Computed values

Within RPBE//rev-vdW-DF2, the reaction NiCp2* + H* → Ni(Cp)* + CpH* on Ni(111) (remark: this method puts whole depositions too far uphill) is found to have a reaction energy E_rxn, non-interacting separate adsorbates of -1.00 eV.
Within G0W0@ωB97X-D3(BJ)//ωB97X-D3(BJ), gaseous Ir(C5Me5)(cod) (name: (1,5-cyclooctadiene)(pentamethylcyclopentadienyl)iridium) (remark: not checked against measurements) is found to have an ionisation energy of occupied level 31, counted from the highest, degenerate levels grouped of 23.7 eV, an ionisation energy of occupied level 32, counted from the highest, degenerate levels grouped of 24.3 eV, an ionisation energy of occupied level 33, counted from the highest, degenerate levels grouped of 25.2 eV and an ionisation energy of occupied level 34, counted from the highest, degenerate levels grouped of 27.0 eV.
Within HSE06 ΔSCF on r²SCAN+rVV10 geometries, a Si atom (bonded to 4 F, and to N of the surface) of intact adsorbed SiF4 on bare GaN(10-10) surface (θ = 1.01 nm⁻²) (remark: not checked against measurements; partly dissociated, with a bond stretched by over 18%) is found to have a XPS chemical shift of Si 2p3/2 vs. Si bonded to 4 F in SiF4(g) of -3.31 eV.
N2 adsorbed on bare wurtzite-phase ZnO(10-10) (non-dissociative adsorption, θ = 0.75 nm⁻²) was studied in r²SCAN+rVV10, where its adsorption energy, negative when adsorption is favourable equals -0.31 eV.
one Zr atom on free-standing monolayer GaSe with one Se vacancy in the upper face (where it lands from above, in a periodic sheet of 63 atoms) was studied in r²SCAN+rVV10, where its HOMO energy referenced to vacuum at the atom-bearing face equals -5.10 eV and its lowest unoccupied molecular orbital (LUMO) energy with respect to the vacuum on the atom's side of the sheet equals -3.94 eV.
the reactant-complex minimum on the gas-phase potential energy surface for the oxidative addition RhH(CO)3 + PH3 → RhH2(PH2)(CO)3 (in the singlet electronic state) was studied in ωB97X-D3(BJ), where its r(P–H) of the scissile bond equals 1.41 Å, its P–H Mayer BO (bond cleaved in the reaction) equals 0.95, its Rh–P distance (bond formed in the reaction) equals 2.31 Å, its Rh-P Mayer bond order (bond formed by the reaction) equals 0.81, its Rh–H distance (bond formed in the reaction) equals 3.24 Å and its Rh-H Mayer bond order (bond formed by the reaction) equals 0.00.
Within r²SCAN-D4//ωB97X-D3(BJ), the product complex of the gas-phase protolysis Ir(CH2CHCHCH2)Cp + CH3OH → Ir(CH2CHCHCH2)(CH3O) + CpH (singlet) (remark: not checked against measurements) is found to have an enthalpy relative to the separated reactants at 298 K of 51.8 kJ mol⁻¹.
a short-circuited W(110)/wurtzite AlN(0001)/W(110) capacitor (8 cation planes thick, bcc W strained to fit the film, abrupt single-domain model, polarized from bottom to top, with one N vacancy in the outermost layer at the bottom interface, one per 42 Å², neutral cell) was studied in LDA on r²SCAN+rVV10 geometries (remark: not checked against measurements), where its vacancy creation energy referred to N2 at 0 K, with no correction equals 3.07 eV.
Within ωB97M-V//r²SCAN+rVV10, the reaction Ni* + 2 HCl(g) + 2 PMe3(g) → Ni vacancy holding 2 H + NiCl2(PMe3)2(g) at a top Ni atom (originally bonded to 5 O) on bare NiO(100) surface (1.38 nm² supercell) (remark: not checked against measurements; another spin state is close in energy) is found to have an energy of the overall reaction per atom removed of -2.07 eV.
Within PBEsol on r²SCAN geometries, Mg migration by the vacancy mechanism in HfB2 (P6/mmm) (on Hf's site, paired with a vacancy of Hf) (remark: not checked against measurements; activation energies built on it missed their lab check) is found to have a barrier to migration parallel to the (001) plane of 5.87 eV, an upper bound on the barrier to 3D long-range migration, E_m of 9.11 eV and an energy of the highest solute–vacancy exchange transition state above the lowest-energy solute–vacancy pair of 2.43 eV.
amorphous-phase Ta60Si15C25 (quenched from the melt) was studied in PBEsol (remark: some light atoms bonded to each other; a learned potential made the glass), where its mass density equals 13.6 g/cm3.
Within HSE06, tungsten incorporated on the germanium sublattice (W_Ge) in argutite (GeO2) (total spin moment of 0 μB in the +2 charge state and 1 μB in the +1 charge state) (remark: such values missed their lab check) is found to have an energy released on relaxing charge state +2 from the equilibrium geometry of charge state +1 to its own of 0.86 eV, a Huang–Rhys factor on the q = +2 potential energy surface, starting from the q = +1 structure of 13, a 1D effective phonon energy ħΩ, charge +2, +2/+1 CCD of 57 meV, an energy released on relaxing charge state +1 from the equilibrium geometry of charge state +2 to its own of 0.88 eV, a Huang–Rhys factor on the q = +1 potential energy surface, starting from the q = +2 structure of 13 and a 1D effective phonon energy ħΩ, charge +1, +2/+1 CCD of 57 meV.
The ligand transfer F* + AlCl2(CH3) → Cl* + AlFCl(CH3), which hands Cl to a top Sc atom (originally bonded to 5 F) on ScF3(100) (5-fold-coordinated site) (1.62 nm² supercell) was studied in ωB97M-V//r²SCAN+rVV10 (remark: not checked against measurements), where its adsorption energy of the unreacted molecule (negative = exothermic) equals -3.03 eV and its reaction energy ΔE = E(separated products) − E(separated reactants) equals -0.25 eV.
the aqueous cleavage of the Si-N bond of SiF3-N(SiH3)2 (a cluster model of silicon nitride) by HF2⁻ (2 further explicit waters, etchant at 1 mol/L, associative path) was studied in DLPNO-CCSD(T)/CBS//B3LYP-D4 plus ωB97M-V/SMD solvation (remark: this method missed its lab check), where its Gibbs energy change ΔG for forming the prereaction complex from the separated reactants at 25 °C equals 25.6 kJ mol⁻¹, its Gibbs free energy difference ΔG at 25 °C of transition state 1 (Si-F formation accompanied by H transfer) with respect to the sum of the isolated reactants equals 28.1 kJ mol⁻¹, its Gibbs free energy at 25 °C of adduct intermediate Int1 referenced to the infinitely separated reactants equals -19.8 kJ mol⁻¹, its Gibbs free energy ΔG at 25 °C of the second transition state, in which the Si–F bond forms and hydrogen is transferred, referenced to infinitely separated reactants equals 14.4 kJ mol⁻¹, its Gibbs free energy of the second intermediate (adduct) relative to the separated reactants at 25 °C equals 12.8 kJ mol⁻¹ and its Gibbs free energy of TS3 (2 H transfers) relative to the separated reactants at 25 °C equals 31.5 kJ mol⁻¹.
Within RPBE, H diffusion along the fcc Cu Σ3[1-10](112) STGB (remark: the same calculation in r2SCAN missed its lab check) is found to have a ΔE_sub of H relative to the most stable H state there of 0.52 eV and a ΔE(H_i) relative to the most stable H state there of 0.00 eV.
Within rev-vdW-DF2, an ordered monolayer of the alkyne C6H10 (R-C≡CH → RCC* + ½ H2, R = butyl) on pristine Al(111) (remark: this kind of calculation missed its lab check) is found to have an optimal packing density among 3.63, 4.15 and 4.84 (lowest energy per molecule) of 3.63 molecules/nm².
An O atom (of a hydroxyl; neighbours Zn at 1.99 Å (which has 4 O), Zn at 2.13 Å (4 O), Zn at 2.16 Å (5 O); H at 0.987 Å; 0.99 Å from the defect) at interstitial H (charge +1; as a hydroxyl; nearest metals Zn at 2.3 Å, Zn at 2.5 Å, Zn at 2.5 Å, Zn at 2.6 Å and Ga at 2.8 Å) in amorphous mixed oxide of indium, gallium and zinc in the atomic proportions 2:1:3 was studied in LAK with a full core hole on r²SCAN geometries (remark: such values missed their lab check; a learned potential made the glass), where its shift in the O K-edge absorption threshold with respect to the same atom without the defect equals 1.98 eV and its defect-induced shift of the same atom's O K-edge absorption centroid equals 0.87 eV.
Within r²SCAN, an O atom (bonded to 3 Ga; 2.20 Å from the defect) at an O vacancy (charge +2; the missing O was bonded to 2 Ga and 1 Zn; nearest metals Ga at 1.6 Å, Ga at 2.4 Å, Zn at 2.8 Å, Ga at 3.4 Å and Ga at 3.6 Å) in amorphous Ga-Zn oxide (Ga:Zn = 5:1) (remark: not checked against measurements; a learned potential made the glass; without the cell's charged background, about 0.2 eV higher per unit of positive charge; with the core hole its sign may differ) is found to have an initial-state ΔBE(O 1s) vs. the O mean in the defect-free film of -0.01 eV and an O 1s binding energy shift without final-state effects, relative to the same atom in the absence of the defect of 0.31 eV.
Within HISS, a carbon vacancy close to the interface between a SiO2 overlayer and 4H-SiC(1-100) (on the 4H-SiC side, 5.6 Å from interface 1, site with 4 Si nearest neighbors) (remark: one site in one model; the same calculation in HSE06 missed its lab check) is found to have a position of the -1/-2 charge transition level relative to the valence-band maximum of 4H-SiC of 3.13 eV.
Within r²SCAN, H at a vacancy trap on the Nb sublattice of Nb4N3 (I4/mmm) (lowest in energy of the symmetry-distinct Nb sites, H–Nb coordination number 5) is found to have a nearest H–Nb separation of 2.05 Å and a distance from H to the nearest ideal Nb lattice site (vacant) of 2.07 Å.
Within HSE06, C on O's site next to Si on Zr's site in monoclinic ZrO2 (P21/c) (charge +3, spin 1/2, on the O site with 3 Zr at a mean 2.09 Å, about C1 symmetry, nucleus: Zr with 6 O at 2.02 to 2.26 Å and 1 C at 2.73 Å, 2.73 Å from the atom with the most spin) (remark: the isotropic part is numerically unsure by about 3 MHz; the isotropic part lacks core polarization) is found to have a ⁹¹Zr Fermi contact term A_iso of 14.9 MHz.
HF2⁻-mediated Si–O bond scission in aqueous Si(OH)3-OHf(OH)3 (a molecular model of hafnium silicate) (microsolvated by 3 extra waters, 1 mol/L etchant, associative route) was studied in ωB97M-V/C-PCM//B3LYP-D4 (remark: this method missed its lab check; the change with temperature is unreliable; the metal has fewer neighbors than in many solids, so may react far more easily than its film; the metal may hold too few waters; forms with a further bridge, which can be much lower, were left out), where its decadic logarithm of the Eyring–Polanyi rate per bond in s⁻¹ at 80 °C with etchant at 1 mol dm⁻³ equals 3.8.
Within CCSD(T)//ωB97X-D3(BJ), the gas-phase dissociative ionization e⁻ + PtCl2(CO)2 → PtCl(CO)2⁺ + Cl + 2 e⁻ (remark: not checked against measurements) is found to have a thermochemical onset at 0 K of 11.75 eV.
the aqueous cleavage of the Ge-Ge bond of GeH3-GeH3 (a cluster model of germanium) by F⁻ with NH4⁺ (3 further explicit waters, etchant at 1 mol/L, its parts already together, direct path with no adduct) was studied in PBE0-D3(BJ)/SMD//B3LYP-D4 (remark: this method missed its lab check; no saddle was found, so a constrained structure stands in for it), where its TS1 Gibbs energy minus the sum of the isolated reactant Gibbs energies (Ge-F formation, Ge-Ge scission, T = 25 °C) equals 143.0 kJ mol⁻¹ and its Gibbs free energy of TS2 (Ge–O bond formation) relative to the separated reactants at 25 °C equals 142.2 kJ mol⁻¹.